Simulation summary

Compound, experimental value, Theory, ΔHf [eV/atom]
1T-zirconium disulfide, "formation enthalpy = -577.39 kJ/mol, or -1.9948 eV/atom (α, 298 K)", "BEEF-vdW, with its ensemble's spread", -1.58